Simulation summary

When Cd4S2SeTe (space group P3m1) is calculated with PET-OMat-S (machine-learned potential), the E_form is -0.57 eV/atom.
We ran DFT (PBEsol) on AgPt (space group Pm) and found that its E_form is -0.01 eV/atom.
When ZrGeSi2O8 (space group Pm) is calculated with DFT (PBE) (remark: doubtful: it includes the strain energy of another functional's geometry), the E_form is -2.39 eV/atom.
When Pt3ZrSe8 (space group C2/m) is calculated with PBE+D3(BJ), the E_form is -0.56 eV/atom.
When Sn2TlIr2 (space group P-3m1) is calculated with optB86b-vdW (remark: doubtful: it includes the strain energy of another functional's geometry), the E_form is 0.01 eV/atom.
We ran rev-vdW-DF2 on Cd2SnZnO4 (space group I4mm) and found that its E_form is -1.03 eV/atom.
When Sn2CdMgPbS5 (space group Amm2) is calculated with DFT (r2SCAN) (remark: doubtful: it includes the strain energy of another functional's geometry), the E_form is -0.74 eV/atom.
We ran DFT (r2SCAN) on Pt2SSe2Te (space group P3m1) (remark: doubtful: it includes the strain energy of another functional's geometry) and found that its E_form is 0.05 eV/atom.
When Ti3HfSi4 (space group Pm) is calculated with LAK (remark: doubtful: it includes the strain energy of another functional's geometry), the E_form is -0.71 eV/atom.
We ran rev-vdW-DF2 on Ni3PtSi8 (space group Cmmm) (remark: doubtful: it includes the strain energy of another functional's geometry) and found that its E_form is -0.33 eV/atom.
We ran DFT (PBE) on NbLiSe3 (space group R-3c) (remark: doubtful: it includes the strain energy of another functional's geometry) and found that its E_form is -0.72 eV/atom.
We ran r2SCAN+rVV10 on zinc germanium dinitride (ZnGeN2) (space group P-6m2) and found that its E_form is 0.62 eV/atom.
We ran WC on ZrSi2N4 (space group Pm) (remark: doubtful: it includes the strain energy of another functional's geometry) and found that its E_form is -1.27 eV/atom.
When Ga2PAs (space group R3m) is calculated with DFT (PBEsol), the E_form is -0.35 eV/atom.
We ran DFT (PBE) on Ni3MnFe2B6 (space group Amm2) (remark: doubtful: it includes the strain energy of another functional's geometry) and found that its E_form is -0.36 eV/atom.
When Cd5S2SeTe2 (space group I-4m2) is calculated with DFT (PBE), the E_form is -0.54 eV/atom.
When Al2BiLaO6 (space group R32) is calculated with MACE-MPA-0+D3(BJ) (machine-learned potential), the E_form is -2.94 eV/atom.
We ran DFT (LDA) on VInGe2 (space group R3m) (remark: doubtful: it includes the strain energy of another functional's geometry) and found that its E_form is 0.28 eV/atom.
When Ni6FeMn (space group P4/mmm) is calculated with DFT (PBE), the E_form is -0.13 eV/atom.
When anatase-type ZrO2 (space group I41/amd) is calculated with DFT (LDA), the E_form is -3.81 eV/atom. Experimentally, ZrO2 (α, P21/c) has a formation enthalpy of -1097.5 kJ/mol (298 K).
When SnMg4Se4Te (space group R3m) is calculated with DFT (PBEsol), the E_form is -1.05 eV/atom.
When magnesium monoxide (MgO) (space group R-3m) is calculated with DFT (PBE), the E_form is -2.67 eV/atom. In the lab, MgO (phase not stated) shows a formation enthalpy of -601.7 kJ/mol (298 K, macrocrystalline).
When GeScBiTe4 (space group Cmme) is calculated with DFT (r2SCAN), the E_form is -0.48 eV/atom.
When SnBaS2 (space group P2_1/c) is calculated with DFT (r2SCAN) (remark: doubtful: it includes the strain energy of another functional's geometry), the E_form is -1.46 eV/atom.
We ran DFT (PBE) on NiPt3Ge2Si2 (space group Pm) (remark: doubtful: it includes the strain energy of another functional's geometry) and found that its E_form is -0.52 eV/atom.
We ran MACE-MPA-0 (machine-learned potential) on Ir2Pt3PdSi3 (space group Amm2) and found that its E_form is -0.50 eV/atom.
We ran DFT (PBEsol) on Zr3Hf3C4 (space group P3m1) and found that its E_form is -0.80 eV/atom.
We ran rev-vdW-DF2 on HgPbSe2 (space group Cm) and found that its E_form is -0.22 eV/atom.
We ran DFT (PBE) on Hf2ScKO6 (space group Amm2) and found that its E_form is -3.17 eV/atom.
When K2AgGaF6 (space group Fm-3m) is calculated with SCAN (remark: doubtful: it includes the strain energy of another functional's geometry), the E_form is -2.66 eV/atom.
When B2 WMo (space group Pm-3m) is calculated with DFT (LDA), the E_form is -0.01 eV/atom.
When ZnPbF4 (space group Cmmm) is calculated with SevenNet-0 (machine-learned potential), the E_form is -2.26 eV/atom.